1. insertion TiBr₄(g) + GeH₂(g) → Ti(GeH₂Br)Br₃(g): transition-state theory with Eckart tunneling on CCSD(T)//ωB97X-D3(BJ) (remark: the same calculation in ωB97M-V missed its lab check on rates; overstated, as the saddle lies below the reactants; may be far slower at low pressure; its basis overbinds saddles with such heavy atoms, so the barrier is probably too low) log10 of the high-pressure-limit rate constant (cm³ molecule⁻¹ s⁻¹) at 100 °C -10.0, log10 of the high-pressure-limit rate constant (cm³ molecule⁻¹ s⁻¹) at 200 °C -10.6, log10 of the high-pressure-limit rate constant (cm³ molecule⁻¹ s⁻¹) at 300 °C -11.0, log10 of the high-pressure-limit rate constant (cm³ molecule⁻¹ s⁻¹) at 400 °C -11.3
2. gas-phase reaction SiF₂(NH₂)₂ + NH₃ → SiF(NH₂)₃ + HF: transition-state theory with Eckart tunneling on PW6B95-D3(BJ)//ωB97X-D3(BJ) (remark: the same calculation in ωB97M-V missed its lab check on rates) log10 of the high-pressure-limit rate constant (cm³ molecule⁻¹ s⁻¹) at 100 °C -26.2, log10 of the high-pressure-limit rate constant (cm³ molecule⁻¹ s⁻¹) at 200 °C -23.7, log10 of the high-pressure-limit rate constant (cm³ molecule⁻¹ s⁻¹) at 300 °C -22.0, log10 of the high-pressure-limit rate constant (cm³ molecule⁻¹ s⁻¹) at 400 °C -20.8
3. gas-phase reaction Al(C₂H₅)Cl₂ + HCl → AlCl₃ + C₂H₆: transition-state theory with Eckart tunneling on CCSD(T)//ωB97X-D3(BJ) (remark: the same calculation in ωB97M-V missed its lab check on rates) log10 of the high-pressure-limit rate constant (cm³ molecule⁻¹ s⁻¹) at 100 °C -15.9, log10 of the high-pressure-limit rate constant (cm³ molecule⁻¹ s⁻¹) at 200 °C -15.4, log10 of the high-pressure-limit rate constant (cm³ molecule⁻¹ s⁻¹) at 300 °C -15.0, log10 of the high-pressure-limit rate constant (cm³ molecule⁻¹ s⁻¹) at 400 °C -14.7
4. the gas-phase ligand exchange GaH2(C2H5) + SiH4 → GaH3 + SiH3CH2CH3: transition-state theory with Eckart tunneling on PW6B95-D3(BJ)//ωB97X-D3(BJ) (remark: not checked against measurements) log10 of the high-pressure-limit rate constant (cm³ molecule⁻¹ s⁻¹) at 100 °C -28.9, log10 of the high-pressure-limit rate constant (cm³ molecule⁻¹ s⁻¹) at 200 °C -25.7, log10 of the high-pressure-limit rate constant (cm³ molecule⁻¹ s⁻¹) at 300 °C -23.6, log10 of the high-pressure-limit rate constant (cm³ molecule⁻¹ s⁻¹) at 400 °C -22.0
5. the gas-phase protolysis TiCpCl3 + HCl → TiCl4 + CpH: transition-state theory with Eckart tunneling on PW6B95-D3(BJ)//ωB97X-D3(BJ) (remark: the same calculation in ωB97M-V missed its lab check on rates) log10 of the high-pressure-limit rate constant (cm³ molecule⁻¹ s⁻¹) at 100 °C -34.5, log10 of the high-pressure-limit rate constant (cm³ molecule⁻¹ s⁻¹) at 200 °C -30.2, log10 of the high-pressure-limit rate constant (cm³ molecule⁻¹ s⁻¹) at 300 °C -27.3, log10 of the high-pressure-limit rate constant (cm³ molecule⁻¹ s⁻¹) at 400 °C -25.3
6. insertion SiCl(CH₃)₃(g) + GeH₂(g) → CH₃GeH₂SiCl(CH₃)CH₃(g): transition-state theory with Eckart tunneling on r2SCAN-D4//ωB97X-D3(BJ) (remark: the same calculation in ωB97M-V missed its lab check on rates; may be far slower at low pressure) log10 of the high-pressure-limit rate constant (cm³ molecule⁻¹ s⁻¹) at 100 °C -22.1, log10 of the high-pressure-limit rate constant (cm³ molecule⁻¹ s⁻¹) at 200 °C -20.5, log10 of the high-pressure-limit rate constant (cm³ molecule⁻¹ s⁻¹) at 300 °C -19.3, log10 of the high-pressure-limit rate constant (cm³ molecule⁻¹ s⁻¹) at 400 °C -18.5
7. vapor-phase oxidative addition (OA) step RhCl(CO)₂ + PH₃ → RhH(PH₂)Cl(CO)₂: transition-state theory with Eckart tunneling on r2SCAN-D4//ωB97X-D3(BJ) (remark: the same calculation in ωB97M-V missed its lab check on rates; overstated, as the saddle lies below the reactants; may be far slower at low pressure; the pair may be trapped as a complex) log10 of the high-pressure-limit rate constant (cm³ molecule⁻¹ s⁻¹) at 100 °C -9.4, log10 of the high-pressure-limit rate constant (cm³ molecule⁻¹ s⁻¹) at 200 °C -9.4, log10 of the high-pressure-limit rate constant (cm³ molecule⁻¹ s⁻¹) at 300 °C -9.7, log10 of the high-pressure-limit rate constant (cm³ molecule⁻¹ s⁻¹) at 400 °C -10.1
8. the gas-phase abstraction Ti(CH3)Cl3 + NH2 → Ti(CH2)Cl3 + NH3: transition-state theory with Eckart tunneling on PW6B95-D3(BJ)//ωB97X-D3(BJ) (remark: not checked against measurements) log10 of the high-pressure-limit rate constant (cm³ molecule⁻¹ s⁻¹) at 100 °C -14.8, log10 of the high-pressure-limit rate constant (cm³ molecule⁻¹ s⁻¹) at 200 °C -14.5, log10 of the high-pressure-limit rate constant (cm³ molecule⁻¹ s⁻¹) at 300 °C -14.2, log10 of the high-pressure-limit rate constant (cm³ molecule⁻¹ s⁻¹) at 400 °C -14.0
9. gas-phase protolysis Sc(Me-amd)3 + N2H4 → Sc(Me-amd)2(NH2NH) + HMe-amd, HMe-amd: N,N'-dimethylacetamidine, Me-amd: N,N'-dimethylacetamidinate: transition-state theory with Eckart tunneling on ωB97M-V//ωB97X-D3(BJ) (remark: this method missed its lab check on rates; overstated, as the saddle lies below the reactants) log10 of the high-pressure-limit rate constant (cm³ molecule⁻¹ s⁻¹) at 100 °C -14.9, log10 of the high-pressure-limit rate constant (cm³ molecule⁻¹ s⁻¹) at 200 °C -13.4, log10 of the high-pressure-limit rate constant (cm³ molecule⁻¹ s⁻¹) at 300 °C -13.5, log10 of the high-pressure-limit rate constant (cm³ molecule⁻¹ s⁻¹) at 400 °C -13.7
10. the gas-phase abstraction Ru(CH3)Cp(CO)2 + CH3 → Ru(CH2)Cp(CO)2 + CH4: transition-state theory with Eckart tunneling on PBE0-D3(BJ)//ωB97X-D3(BJ) (remark: not checked against measurements) log10 of the high-pressure-limit rate constant (cm³ molecule⁻¹ s⁻¹) at 100 °C -16.8, log10 of the high-pressure-limit rate constant (cm³ molecule⁻¹ s⁻¹) at 200 °C -16.2, log10 of the high-pressure-limit rate constant (cm³ molecule⁻¹ s⁻¹) at 300 °C -15.7, log10 of the high-pressure-limit rate constant (cm³ molecule⁻¹ s⁻¹) at 400 °C -15.3
11. gas-phase protonolysis WOCl₄ + CH₃C(O)OH → WO(CH₃C(O)O)Cl₃ + HCl: transition-state theory with Eckart tunneling on r2SCAN-D4//ωB97X-D3(BJ) (remark: the same calculation in ωB97M-V missed its lab check on rates; overstated, as the saddle lies below the reactants) log10 of the high-pressure-limit rate constant (cm³ molecule⁻¹ s⁻¹) at 100 °C -12.7, log10 of the high-pressure-limit rate constant (cm³ molecule⁻¹ s⁻¹) at 200 °C -13.1, log10 of the high-pressure-limit rate constant (cm³ molecule⁻¹ s⁻¹) at 300 °C -13.3, log10 of the high-pressure-limit rate constant (cm³ molecule⁻¹ s⁻¹) at 400 °C -13.4
12. the gas-phase protolysis NbBr5 + (CH3)2NNH2 → Nb(CH3N(CH3)NH)Br4 + HBr: transition-state theory with Eckart tunneling on PW6B95-D3(BJ)//ωB97X-D3(BJ) (remark: the same calculation in ωB97M-V missed its lab check on rates; overstated, as the saddle lies below the reactants) log10 of the high-pressure-limit rate constant (cm³ molecule⁻¹ s⁻¹) at 100 °C -14.1, log10 of the high-pressure-limit rate constant (cm³ molecule⁻¹ s⁻¹) at 200 °C -14.4, log10 of the high-pressure-limit rate constant (cm³ molecule⁻¹ s⁻¹) at 300 °C -14.6, log10 of the high-pressure-limit rate constant (cm³ molecule⁻¹ s⁻¹) at 400 °C -14.7
13. gas-phase reaction Hf(MeCp)2(CH3)2 + cyclo[OSiH2OSiH2OSiH2] → Hf(OSiH2OSiH2OSiH2(cyclo[C(CH3)CHCHCHCH]))(MeCp)(CH3)2, second reactant: a molecular model of a siloxane ring of three Si; surface modeled: silica: transition-state theory with Eckart tunneling on PW6B95-D3(BJ)//ωB97X-D3(BJ) (remark: not checked against measurements; another of the model's groups binds in the highest saddle, which may lie too low) log10 of the high-pressure-limit rate constant (cm³ molecule⁻¹ s⁻¹) at 100 °C -41.1, log10 of the high-pressure-limit rate constant (cm³ molecule⁻¹ s⁻¹) at 200 °C -35.8, log10 of the high-pressure-limit rate constant (cm³ molecule⁻¹ s⁻¹) at 300 °C -32.3, log10 of the high-pressure-limit rate constant (cm³ molecule⁻¹ s⁻¹) at 400 °C -29.8
14. gas-phase oxidative addition Ir(MeCp) + H2S → IrH(MeCp)(SH): transition-state theory with Eckart tunneling on r2SCAN-D4//ωB97X-D3(BJ) (remark: the same calculation in ωB97M-V missed its lab check on rates; in ωB97M-V at 300 °C it's limited by collisions, so only an upper bound; needs a change of spin, so may be far slower; overstated, as the saddle lies below the reactants; may be far slower at low pressure; strong spin-orbit coupling is left out) log10(k∞/cm³ molecule⁻¹ s⁻¹) at 100 °C on the triplet surface -9.4, log10(k∞/cm³ molecule⁻¹ s⁻¹) at 200 °C on the triplet surface -9.3, log10(k∞/cm³ molecule⁻¹ s⁻¹) at 300 °C on the triplet surface -9.3, log10(k∞/cm³ molecule⁻¹ s⁻¹) at 400 °C on the triplet surface -9.3
15. SiF₄ + BBr₃ → SiBrF₃ + BBr₂F (gas-phase ligand exchange): transition-state theory with Eckart tunneling on PW6B95-D3(BJ)//ωB97X-D3(BJ) (remark: not checked against measurements) log10 of the high-pressure-limit rate constant (cm³ molecule⁻¹ s⁻¹) at 100 °C -30.2, log10 of the high-pressure-limit rate constant (cm³ molecule⁻¹ s⁻¹) at 200 °C -26.9, log10 of the high-pressure-limit rate constant (cm³ molecule⁻¹ s⁻¹) at 300 °C -24.6, log10 of the high-pressure-limit rate constant (cm³ molecule⁻¹ s⁻¹) at 400 °C -23.0
16. gas-phase reaction GeCl₄ + (CH₃)₂NNH₂ → GeCl₃NHN(CH₃)₂ + HCl: transition-state theory with Eckart tunneling on ωB97M-V//ωB97X-D3(BJ) (remark: this method missed its lab check on rates) log10 of the high-pressure-limit rate constant (cm³ molecule⁻¹ s⁻¹) at 100 °C -23.2, log10 of the high-pressure-limit rate constant (cm³ molecule⁻¹ s⁻¹) at 200 °C -21.5, log10 of the high-pressure-limit rate constant (cm³ molecule⁻¹ s⁻¹) at 300 °C -20.4, log10 of the high-pressure-limit rate constant (cm³ molecule⁻¹ s⁻¹) at 400 °C -19.6
17. ligand exchange Ni(acac)2 + SiH₂I₂ → Ni(acac)I + SiH₂IOC(CH₃)(CHC(CH₃)(O)) in the gas phase, acac: acetylacetonate: transition-state theory with Eckart tunneling on PBE0-D3(BJ)//ωB97X-D3(BJ) (remark: not checked against measurements; a ground state's spin is unsure; overstated, as the saddle lies below the reactants) log10 of the high-pressure-limit rate constant (cm³ molecule⁻¹ s⁻¹) at 100 °C -18.7, log10 of the high-pressure-limit rate constant (cm³ molecule⁻¹ s⁻¹) at 200 °C -18.3, log10 of the high-pressure-limit rate constant (cm³ molecule⁻¹ s⁻¹) at 300 °C -18.1, log10 of the high-pressure-limit rate constant (cm³ molecule⁻¹ s⁻¹) at 400 °C -17.9
18. gas-phase reaction Hf(MeCp)2(CH3)2 + Si(O)(OSiH3)2 → Hf(OSi(OSiH3)2(cyclo[C(CH3)CHCHCHCH]))(MeCp)(CH3)2, second reactant: a molecular model of a silanone, which is an Si=O; surface modeled: silica: transition-state theory with Eckart tunneling on PW6B95-D3(BJ)//ωB97X-D3(BJ) (remark: not checked against measurements; a lower saddle may exist) log10 of the high-pressure-limit rate constant (cm³ molecule⁻¹ s⁻¹) at 100 °C -18.8, log10 of the high-pressure-limit rate constant (cm³ molecule⁻¹ s⁻¹) at 200 °C -18.6, log10 of the high-pressure-limit rate constant (cm³ molecule⁻¹ s⁻¹) at 300 °C -18.5, log10 of the high-pressure-limit rate constant (cm³ molecule⁻¹ s⁻¹) at 400 °C -18.3
19. gas-phase protolysis Mo((CH3)3CN)2(N(CH3)2)2 + CH3CH(CH3)OH → Mo(CH3CH(CH3)O)((CH3)3CN)2(N(CH3)2) + HN(CH3)2: transition-state theory with Eckart tunneling on PBE0-D3(BJ)//ωB97X-D3(BJ) (remark: the same calculation in ωB97M-V missed its lab check on rates) log10 of the high-pressure-limit rate constant (cm³ molecule⁻¹ s⁻¹) at 100 °C -18.5, log10 of the high-pressure-limit rate constant (cm³ molecule⁻¹ s⁻¹) at 200 °C -18.3, log10 of the high-pressure-limit rate constant (cm³ molecule⁻¹ s⁻¹) at 300 °C -18.1, log10 of the high-pressure-limit rate constant (cm³ molecule⁻¹ s⁻¹) at 400 °C -18.0
20. the gas-phase oxidative addition RhH(PF3)3 + NH3 → RhH2(NH2)(PF3)3: transition-state theory with Eckart tunneling on r2SCAN-D4//ωB97X-D3(BJ) (remark: the same calculation in ωB97M-V missed its lab check on rates; in ωB97M-V at 300 °C it's limited by the product's own Gibbs energy, so only an upper bound; a species has a lower, rearranged form; needs a change of spin, so may be far slower; may be far slower at low pressure; a path in another spin may be far faster; a species is a high-lying triplet, not what would really form) log10 of the singlet-channel high-pressure limiting rate coefficient in cm³ molecule⁻¹ s⁻¹ at 100 °C -43.9, log10 of the singlet-channel high-pressure limiting rate coefficient in cm³ molecule⁻¹ s⁻¹ at 200 °C -37.0, log10 of the singlet-channel high-pressure limiting rate coefficient in cm³ molecule⁻¹ s⁻¹ at 300 °C -32.4, log10 of the singlet-channel high-pressure limiting rate coefficient in cm³ molecule⁻¹ s⁻¹ at 400 °C -29.1
21. isolated-molecule (gas-phase) reaction Sn(N(CH₃)₂)4 + CH₃OH → Sn(N(CH₃)₂)3(CH₃O) + HN(CH₃)₂: transition-state theory with Eckart tunneling on PW6B95-D3(BJ)//ωB97X-D3(BJ) (remark: the same calculation in ωB97M-V missed its lab check on rates; overstated, as the saddle lies below the reactants) log10 of the high-pressure-limit rate constant (cm³ molecule⁻¹ s⁻¹) at 100 °C -14.5, log10 of the high-pressure-limit rate constant (cm³ molecule⁻¹ s⁻¹) at 200 °C -14.4, log10 of the high-pressure-limit rate constant (cm³ molecule⁻¹ s⁻¹) at 300 °C -14.3, log10 of the high-pressure-limit rate constant (cm³ molecule⁻¹ s⁻¹) at 400 °C -14.2
22. protonolysis reaction HfI₄ + (CH₃)₂NNH₂ → Hf(CH₃N(CH₃)NH)I3 + HI in the gas phase: transition-state theory with Eckart tunneling on PBE0-D3(BJ)//ωB97X-D3(BJ) (remark: the same calculation in ωB97M-V missed its lab check on rates) log10 of the high-pressure-limit rate constant (cm³ molecule⁻¹ s⁻¹) at 100 °C -15.1, log10 of the high-pressure-limit rate constant (cm³ molecule⁻¹ s⁻¹) at 200 °C -15.1, log10 of the high-pressure-limit rate constant (cm³ molecule⁻¹ s⁻¹) at 300 °C -15.1, log10 of the high-pressure-limit rate constant (cm³ molecule⁻¹ s⁻¹) at 400 °C -15.1
23. TaCl₅ + GeH₄ → TaHCl₄ + GeH₃Cl (gas-phase ligand exchange): transition-state theory with Eckart tunneling on CCSD(T)//ωB97X-D3(BJ) (remark: not checked against measurements; its basis overbinds saddles with such heavy atoms, so the barrier is probably too low) log10 of the high-pressure-limit rate constant (cm³ molecule⁻¹ s⁻¹) at 100 °C -25.9, log10 of the high-pressure-limit rate constant (cm³ molecule⁻¹ s⁻¹) at 200 °C -23.2, log10 of the high-pressure-limit rate constant (cm³ molecule⁻¹ s⁻¹) at 300 °C -21.3, log10 of the high-pressure-limit rate constant (cm³ molecule⁻¹ s⁻¹) at 400 °C -20.0
24. the gas-phase oxidative addition RhCl3 + GeH4 → RhH(GeH3)Cl3: transition-state theory with Eckart tunneling on PW6B95-D3(BJ)//ωB97X-D3(BJ) (remark: the same calculation in ωB97M-V missed its lab check on rates; a ground state's spin is unsure; part of the path wasn't followed, so the barrier may be higher; overstated, as the saddle lies below the reactants; may be far slower at low pressure) log10 of the high-pressure-limit rate constant (cm³ molecule⁻¹ s⁻¹) at 100 °C -9.6, log10 of the high-pressure-limit rate constant (cm³ molecule⁻¹ s⁻¹) at 200 °C -9.9, log10 of the high-pressure-limit rate constant (cm³ molecule⁻¹ s⁻¹) at 300 °C -10.4, log10 of the high-pressure-limit rate constant (cm³ molecule⁻¹ s⁻¹) at 400 °C -10.7
25. the gas-phase protolysis AlCl3 + HBr → AlBrCl2 + HCl: transition-state theory with Eckart tunneling on ωB97M-V//ωB97X-D3(BJ) (remark: this method missed its lab check on rates; overstated, as the saddle lies below the reactants) log10 of the high-pressure-limit rate constant (cm³ molecule⁻¹ s⁻¹) at 100 °C -12.3, log10 of the high-pressure-limit rate constant (cm³ molecule⁻¹ s⁻¹) at 200 °C -12.4, log10 of the high-pressure-limit rate constant (cm³ molecule⁻¹ s⁻¹) at 300 °C -12.5, log10 of the high-pressure-limit rate constant (cm³ molecule⁻¹ s⁻¹) at 400 °C -12.5
26. silyl-transfer reaction SiH₂I₂ + SiH₂Cl₂ → SiHCl₂SiHI₂ + H₂ in the gas phase: transition-state theory with Eckart tunneling on PBE0-D3(BJ)//ωB97X-D3(BJ) (remark: not checked against measurements) log10 of the high-pressure-limit rate constant (cm³ molecule⁻¹ s⁻¹) at 100 °C -46.7, log10 of the high-pressure-limit rate constant (cm³ molecule⁻¹ s⁻¹) at 200 °C -40.1, log10 of the high-pressure-limit rate constant (cm³ molecule⁻¹ s⁻¹) at 300 °C -35.6, log10 of the high-pressure-limit rate constant (cm³ molecule⁻¹ s⁻¹) at 400 °C -32.5
27. gas-phase abstraction Rh(EtCp)(chd) + CH3 → Rh(cyclo[C(CHCH3)CHCHCHCH])(chd) + CH4, chd: 1,3-cyclohexadiene: transition-state theory with Eckart tunneling on PBE0-D3(BJ)//ωB97X-D3(BJ) (remark: not checked against measurements) log10 of the high-pressure-limit rate constant (cm³ molecule⁻¹ s⁻¹) at 100 °C -15.7, log10 of the high-pressure-limit rate constant (cm³ molecule⁻¹ s⁻¹) at 200 °C -15.2, log10 of the high-pressure-limit rate constant (cm³ molecule⁻¹ s⁻¹) at 300 °C -14.8, log10 of the high-pressure-limit rate constant (cm³ molecule⁻¹ s⁻¹) at 400 °C -14.5
28. gas-phase protolysis Rh(C2H4)2(acac) + N2H4 → Rh(NH2NH)(C2H4)2 + Hacac, Hacac: acetylacetone (enol), acac: acetylacetonate: transition-state theory with Eckart tunneling on r2SCAN-D4//ωB97X-D3(BJ) (remark: the same calculation in ωB97M-V missed its lab check on rates; a lower saddle may exist; another path may be far faster) log10 of the high-pressure-limit rate constant (cm³ molecule⁻¹ s⁻¹) at 100 °C -25.9, log10 of the high-pressure-limit rate constant (cm³ molecule⁻¹ s⁻¹) at 200 °C -23.4, log10 of the high-pressure-limit rate constant (cm³ molecule⁻¹ s⁻¹) at 300 °C -21.8, log10 of the high-pressure-limit rate constant (cm³ molecule⁻¹ s⁻¹) at 400 °C -20.6
29. gas-phase reaction MoF₅ + H₂O₂ → Mo(OOH)F₄ + HF: transition-state theory with Eckart tunneling on CCSD(T)//ωB97X-D3(BJ) (remark: the same calculation in ωB97M-V missed its lab check on rates; its basis overbinds saddles with such heavy atoms, so the barrier is probably too low) log10 of the high-pressure-limit rate constant (cm³ molecule⁻¹ s⁻¹) at 100 °C -14.3, log10 of the high-pressure-limit rate constant (cm³ molecule⁻¹ s⁻¹) at 200 °C -14.3, log10 of the high-pressure-limit rate constant (cm³ molecule⁻¹ s⁻¹) at 300 °C -14.3, log10 of the high-pressure-limit rate constant (cm³ molecule⁻¹ s⁻¹) at 400 °C -14.3
30. gas-phase abstraction Ir(EtCp)(CO)2 + H → Ir(cyclo[C(CHCH3)CHCHCHCH])(CO)2 + H2: transition-state theory with Eckart tunneling on PW6B95-D3(BJ)//ωB97X-D3(BJ) (remark: not checked against measurements) log10 of the high-pressure-limit rate constant (cm³ molecule⁻¹ s⁻¹) at 100 °C -13.0, log10 of the high-pressure-limit rate constant (cm³ molecule⁻¹ s⁻¹) at 200 °C -12.6, log10 of the high-pressure-limit rate constant (cm³ molecule⁻¹ s⁻¹) at 300 °C -12.3, log10 of the high-pressure-limit rate constant (cm³ molecule⁻¹ s⁻¹) at 400 °C -12.0
31. gas-phase abstraction Co(EtCp)2 + H → Co(cyclo[C(CHCH3)CHCHCHCH])(EtCp) + H2: transition-state theory with Eckart tunneling on PW6B95-D3(BJ)//ωB97X-D3(BJ) (remark: not checked against measurements) log10 of the high-pressure-limit rate constant (cm³ molecule⁻¹ s⁻¹) at 100 °C -11.5, log10 of the high-pressure-limit rate constant (cm³ molecule⁻¹ s⁻¹) at 200 °C -11.3, log10 of the high-pressure-limit rate constant (cm³ molecule⁻¹ s⁻¹) at 300 °C -11.1, log10 of the high-pressure-limit rate constant (cm³ molecule⁻¹ s⁻¹) at 400 °C -11.0
32. gas-phase ligand exchange Ir(acac)(cod) + AlCl3 → Ir(cod)Cl + Al(acac)Cl2, acac: acetylacetonate, cod: 1,5-cyclooctadiene: transition-state theory with Eckart tunneling on PBE0-D3(BJ)//ωB97X-D3(BJ) (remark: not checked against measurements; a lower saddle may exist; overstated, as the saddle lies below the reactants) log10 of the high-pressure-limit rate constant (cm³ molecule⁻¹ s⁻¹) at 100 °C -13.6, log10 of the high-pressure-limit rate constant (cm³ molecule⁻¹ s⁻¹) at 200 °C -14.0, log10 of the high-pressure-limit rate constant (cm³ molecule⁻¹ s⁻¹) at 300 °C -14.2, log10 of the high-pressure-limit rate constant (cm³ molecule⁻¹ s⁻¹) at 400 °C -14.4